Computed values

ωB97M-V//ωB97X-D3(BJ) gives gaseous BCl2(NHMe) (name: dichloro(methylamino)borane) (remark: not checked against measurements; the ion is at best metastable) a vertical detachment energy (VDE) of the anion of 0.60 eV.
r²SCAN predicts that an O atom (bonded to 1 In, 1 Ga and 2 Zn; 2.43 Å from the defect) at an O vacancy (charge +2; the missing O was bonded to 2 In and 2 Zn; nearest metals In at 2.0 Å, Zn at 2.4 Å, In at 2.5 Å, Zn at 3.2 Å and Zn at 3.3 Å) in amorphous multicomponent oxide with In, Ga and Zn cations in a mole ratio of 1:1:2 (remark: not checked against measurements; a learned potential made the glass; includes a lasting rearrangement of the glass; without the cell's charged background, about 0.2 eV higher per unit of positive charge; with the core hole its sign may differ) has an initial-state ΔBE(O 1s) vs. the O mean in the defect-free film of 0.36 eV and an O 1s binding energy shift without final-state effects, relative to the same atom in the absence of the defect of 0.29 eV.
HSE06 gives H_i in amorphous InGaZnO4 generated with a cooling rate of 3 K/ps (168-atom supercell, sample 7) (remark: a learned potential made the glass; not checked against measurements; the RPA puts such levels lower in energy) a charge transition level ε(+1/-1) below the CBM using the lowest-energy site of each charge state (-1 state restricted to the hydride) of -0.73 eV and a +1/-1 transition level depth below the conduction band edge, from the global-minimum site of each charge state of -0.45 eV.
r2SCAN+rVV10 predicts that a wurtzite-type AlN(0001) capacitor with Co-terminated CoSi2(001) electrodes at zero bias (8 cation planes thick, fluorite-type CoSi2 strained to fit the film, abrupt single-domain model, at the interface that the polarization points toward) (remark: not checked against measurements; an electrode reconstructed) has a number of contacts per unit area between film N and electrode Co atoms of 4.8 per nm², a closest N(film)···Co(electrode) contact of 2.11 Å, an average length of interfacial contacts between N atoms of the film and Co atoms of the electrode of 2.11 Å, a number of contacts per unit area between film Al and electrode Co atoms of 14.4 per nm², a closest Al(film)···Co(electrode) contact of 2.28 Å and an average length of interfacial contacts between Al atoms of the film and Co atoms of the electrode of 2.42 Å.